Computed values

Q: What does PBEsol give for Si: silicon with 2 C, 1 N and 1 H added, and 1 Si removed, structure f2e098?
A: The energy relative to the initial configuration is -3.91 eV.